First-principles data

InGaZnO4 (space group P2/m), Rh on Ga's site, Ga and Zn ordered in rows, charge +1, spin 1/2, about Cs symmetry, nucleus: Ga with 4 O at 1.88 to 1.91 Å, 3.15 Å from the atom with the most spin / PBEsol on HSE06 geometries (remark: the isotropic part lacks core polarization) / isotropic ⁶⁹Ga hyperfine coupling a -13.5 MHz / axial ⁶⁹Ga hyperfine coupling b (A∥ = a + 2b) 0.30 MHz
GaN, N-on-Ga antisite defect, charge -1, spin 1/2, about Cs symmetry, nucleus: Ga with 4 N at 1.93 to 2.14 Å, 3.08 Å from the atom with the most spin, mean of 2 alike / DD-PBE0 on HSE06 geometries (remark: the isotropic part lacks core polarization) / isotropic ⁶⁹Ga hyperfine coupling a 14.7 MHz / axial ⁶⁹Ga hyperfine coupling b (A∥ = a + 2b) 1.65 MHz
β-Ga2O3, Cr dopant on a Ga site, charge 0, spin 3/2, on the Ga site with 6 O at a mean 2.00 Å, about Cs symmetry, nucleus: Ga with 6 O at 1.94 to 2.08 Å, 3.08 Å from the atom with the most spin, mean of 2 alike / r²SCAN on HSE06 geometries (remark: the isotropic part lacks core polarization; in a test radical the isotropic part was over 25% off the all-electron value) / isotropic ⁶⁹Ga hyperfine coupling a 20.4 MHz / axial ⁶⁹Ga hyperfine coupling b (A∥ = a + 2b) 0.85 MHz
zinc-blende GaAs (space group F-43m), vacancy of As next to a vacancy of Ga, charge -1, spin 1/2, about Cs symmetry, nucleus: Ga with 3 As at 2.40 to 2.41 Å, 4.24 Å from the atom with the most spin, mean of 2 alike / DD-PBE0 on HSE06 geometries (remark: this charge is never the stable one; the isotropic part lacks core polarization) / isotropic ⁶⁹Ga hyperfine coupling a 22.8 MHz / axial ⁶⁹Ga hyperfine coupling b (A∥ = a + 2b) 15.2 MHz
zinc-blende GaP (space group F-43m), vacancy of P, charge -2, spin 1/2, about C2 symmetry, nucleus: Ga with 4 P at 2.37 to 2.39 Å, 4.26 Å from the atom with the most spin, mean of 2 alike / r²SCAN on HSE06 geometries (remark: this charge is never the stable one; the isotropic part lacks core polarization; in a test radical the isotropic part was over 25% off the all-electron value) / isotropic ⁶⁹Ga hyperfine coupling a 175 MHz / axial ⁶⁹Ga hyperfine coupling b (A∥ = a + 2b) 5.86 MHz